HSE06 gives ScRh2NiB (P4/mmm, No. 123) (-1.5% equibiaxial strain in (110)) a lowest optical phonon at the zone centre (negative if imaginary) of 111.7 cm⁻¹.
rVV10 predicts that W3MoS5Se3 (P3m1, No. 156) (+0.8% strain applied along the [11-20] axis) has a lowest optical phonon at the zone centre (negative if imaginary) of 15.18 cm⁻¹.
PBEsol gives Ag2GeSSe2 (Imm2) a lowest optical phonon at the zone centre (negative if imaginary) of 22.48 cm⁻¹.
r2SCAN predicts that rock-salt indium arsenide (Fm-3m, No. 225) (-1% equibiaxial strain in (001)) has a lowest optical phonon at the zone centre (negative if imaginary) of 103.7 cm⁻¹.
r2SCAN+D3(BJ)-ATM gives La3O4At (P4/mmm, No. 123) a lowest optical phonon at the zone centre (negative if imaginary) of 39.01 cm⁻¹, a mean electronic relative permittivity of 4.637, a long-wavelength refractive index (mean over directions) of 2.153 and a birefringence (extraordinary less ordinary index) of -0.168.
MACE-MPA-0 (machine-learned potential) gives HfV2C2 (R-3m, No. 166) a lowest optical phonon at the zone centre (negative if imaginary) of 150.1 cm⁻¹.
BLYP+D4 gives Be2Zn2STe3 (Pmm2, No. 25) a lowest optical phonon at the zone centre (negative if imaginary) of 47.49 cm⁻¹, a mean electronic relative permittivity of 7.474 and a long-wavelength refractive index (mean over directions) of 2.734.
r2SCAN gives CuBi2F8 (C2/m) a lowest optical phonon at the zone centre (negative if imaginary) of 67.19 cm⁻¹.
PBEsol predicts that Y6LuScO2 (Fm-3m, No. 225) has a lowest optical phonon at the zone centre (negative if imaginary) of 46.62 cm⁻¹.
PET-OMAD-S (machine-learned potential) gives Be2Si2Bi3Sb (C2, No. 5) a lowest optical phonon at the zone centre (negative if imaginary) of 57.46 cm⁻¹.
MACE-MPA-0 (machine-learned potential) predicts that Y4CNO2 (I4/mmm, No. 139) has a lowest optical phonon at the zone centre (negative if imaginary) of 161.4 cm⁻¹.
r2SCAN predicts that Sn2CSi (R3m, No. 160) has a lowest optical phonon at the zone centre (negative if imaginary) of -64.24 cm⁻¹.
PBEsol gives Ca4Ta2O9 (P63/m) a lowest optical phonon at the zone centre (negative if imaginary) of -81.38 cm⁻¹.
HSE06 predicts that TiTaCu (P4/nmm, No. 129) has a lowest optical phonon at the zone centre (negative if imaginary) of 102.3 cm⁻¹.
PBEsol predicts that cesium silver indium chloride double perovskite (Fm-3m, No. 225) (constrained to the Cs2AgBiCl6 lattice) has a lowest optical phonon at the zone centre (negative if imaginary) of 35.94 cm⁻¹ and a birefringence (extraordinary less ordinary index) of 0.000.
MACE-MPA-0+D3(BJ) (machine-learned potential) gives InGaSeTe (P3m1, No. 156) (-1% equibiaxial strain in (0001)) a lowest optical phonon at the zone centre (negative if imaginary) of 16.85 cm⁻¹.
r2SCAN predicts that BaMgPH (P63mc, No. 186) (-3% equibiaxial strain in (0001)) has a lowest optical phonon at the zone centre (negative if imaginary) of 68.11 cm⁻¹, a mean electronic relative permittivity of 6.170 and a long-wavelength refractive index (mean over directions) of 2.484.
PBEsol predicts that MoPt4 (I4/m, No. 87) (-0.5% equibiaxial strain in (001)) has a lowest optical phonon at the zone centre (negative if imaginary) of 120.7 cm⁻¹.
SevenNet-0 (machine-learned potential) predicts that CrIn2SbO8 (Cmmm, No. 65) (constrained to the MoIn2SbO8 lattice) has a lowest optical phonon at the zone centre (negative if imaginary) of 25.58 cm⁻¹.
PBEsol predicts that BeHg3S2Te2 (R3m, No. 160) has a lowest optical phonon at the zone centre (negative if imaginary) of 14.25 cm⁻¹.
r2SCAN gives ZnScAlSe3Te (P1, No. 1) a lowest optical phonon at the zone centre (negative if imaginary) of 63.86 cm⁻¹, a mean electronic relative permittivity of 6.287 and a long-wavelength refractive index (mean over directions) of 2.507.
r2SCAN predicts that anhydrite (CaSO4) (Cmcm) (+0.8% uniaxial strain along [100]) has a lowest optical phonon at the zone centre (negative if imaginary) of 60.25 cm⁻¹, a mean lattice thermal conductivity at 300 K of 5.604 W/(m K) and a mean lattice thermal conductivity at 300 K with a single isotope of each element of 5.656 W/(m K). Experiment gives CaSO4 (anhydrite, Cmcm) a thermal conductivity of 5.61 W/(m K) (polycrystal, 293 K, natural aggregate, density 2.91 g/cm3, mean of 3).
PBEsol gives RbKAuAs (Ama2) (at 6 GPa) a lowest optical phonon at the zone centre (negative if imaginary) of 51.28 cm⁻¹.
r2SCAN predicts that HfZrO4 (HZO) (Pc, No. 7) (-0.5% equibiaxial strain in (001)) has a lowest optical phonon at the zone centre (negative if imaginary) of 127.9 cm⁻¹, a mean electronic relative permittivity of 4.873 and a long-wavelength refractive index (mean over directions) of 2.208.